Computed values

* β-Si<sub>3</sub>N<sub>4</sub>(0001) with surface densities of 6.0 nm⁻² for NH<sub>2</sub> and 6.0 nm⁻² for NH, band of the N-H stretch of hydrogen-bonded NH2 bonded to Si (one mode per cell) at the reacting site after the step N-H* + Hf(NMe2)4 → N-Hf(NMe2)3* + HNMe2, in-plane cell area of 1.5 nm²: rev-vdW-DF2 (remark: the product may have lower forms) average interatomic distance in the bonds that stretch 1.030 Å
* Si(110) covered with hydrogen except at the reacting site, band of the Ge-Si stretch of SiH2 bonded to Cl and Ge (mixed with the motion of the slab's own bonds; one mode per cell) at the reacting site before the step SiH2Cl* → SiH* + HCl(g) (at two bonded surface atoms (Ge-SiH2Cl and Ge-H)), in-plane cell area of 1.3 nm²: PBEsol average interatomic distance in the bonds that stretch 2.390 Å
* hydroxylated monoclinic HfO2(-111), with 2.3 terminal OH and 2.3 bridging OH per nm², band of the O-H stretch of weakly hydrogen-bonded OH bonded to two Hf (one mode per cell) at the reacting site after the step OH* + aniline → NHPh* + H2O, 1.3 nm² cell: r2SCAN+rVV10 (remark: the product may have lower forms) average interatomic distance in the bonds that stretch 0.973 Å, longitudinal interatomic force constant (Cartesian IFC) of the bond 44.1 eV/Å², H···N hydrogen-bond length 2.31 Å
* α-cristobalite SiO<sub>2</sub>(101) with a single-silanol density of 4.9 nm⁻², band of the Mo-O stretch of O bonded to Mo and Si (mixed with the Si-O stretch of O bonded to Mo and Si; one mode per cell) at the reacting site after the step O-MoCl4* + H2O → O-MoCl3(OH)* + HCl (earlier: MoCl5 binds at O-H and loses Cl as HCl), in-plane cell area of 1.6 nm²: r2SCAN+rVV10 (remark: the product may have lower forms) average interatomic distance in the bonds that stretch 1.807 Å, longitudinal interatomic force constant (Cartesian IFC) of the bond 26.8 eV/Å², share of the assigned vibration in the band 36 %
* adsorbate-free Cu(111), band of the C-C stretch of CH bonded to two C (mixed with the bend of CH bonded to two C; the highest in wavenumber of 3 such; 2 modes per cell) at the reacting site after the step aniline → NHPh* + H* (aniline dissociates at a bond to H), in-plane cell area of 0.9 nm²: rev-vdW-DF2 (remark: the product may have lower forms) average interatomic distance in the bonds that stretch 1.399 Å
* adsorbate-free Ru(0001), band of the Si-C stretch of CH3 bonded to Si (mixed with the rock of CH3 bonded to Ru and Si; one mode per cell) at the reacting site before the step Cl* + SiMe3* → SiMe3Cl (earlier: SiMe3Cl dissociates at its bond to Cl), in-plane cell area of 1.0 nm²: rev-vdW-DF2 average interatomic distance in the bonds that stretch 1.900 Å
* NH<sub>2</sub>/H-terminated AlN(10-10) (one NH<sub>2</sub> on each surface Al, one H on each surface N), band of the N-H stretch of weakly hydrogen-bonded NH bonded to three Al (2 modes per cell) at the reacting site before the step N-H* + SiMe3(NMe2) → N-SiMe3* + HNMe2, in-plane cell area of 0.9 nm²: r2SCAN+rVV10 average interatomic distance in the bonds that stretch 1.029 Å, longitudinal interatomic force constant (Cartesian IFC) of the bond 36.1 eV/Å², H···N hydrogen-bond length 2.24 Å
* germanium (100)-(2×1) surface with one OH group and one hydrogen atom per dimer and the groups lined up on one side of the row, band of the antisymmetric C-H stretch of CH3 bonded to N (the 2nd highest in wavenumber of 3 such; one mode per cell) at the reacting site after the step O-H* + Hf(NEtMe)4 → O-Hf(NEtMe)3* + HNEtMe, in-plane cell area of 1.3 nm²: rev-vdW-DF2 (remark: the product may have lower forms) average interatomic distance in the bonds that stretch 1.104 Å
* hydroxylated α-Al<sub>2</sub>O<sub>3</sub>(0001) surface with 15.3 bridging OH groups per nm², band of the Al-O stretch of OH bonded to two Al (mixed with the bend of OH bonded to two Al; 2 modes per cell) at the reacting site after the step O-H* + O-MoF5* → (O)2MoF4* + HF (earlier: MoF6 binds at O-H and loses F as HF), in-plane cell area of 1.4 nm²: r2SCAN+rVV10 (remark: the product may have lower forms) average interatomic distance in the bonds that stretch 1.796 Å, longitudinal interatomic force constant (Cartesian IFC) of the bond 12.4 eV/Å²